{"formula": "O-site F dopant in a-InGaZnO4", "case": "at an O site originally bonded to Ga at 1.86 Å, In at 2.17 Å, Zn at 2.18 Å, Zn at 2.19 Å", "xc": "HISS", "remark": "a learned potential made the glass; not checked against measurements; one site in one model", "Fermi level, counted upwards from the conduction band minimum, at which the ion takes two electrons and parts into a neutral O vacancy and a distant ion (charge +1) [eV]": 0.31}